{"compound": "HfAu2", "space_group": "I4/mmm", "method": "HSEsol", "formation energy [eV/atom]": -0.61}
{"compound": "monoclinic Ca₅(BO₃)₃F", "space_group": "#8", "method": "revPBE+D3", "formation energy [eV/atom]": -3.01}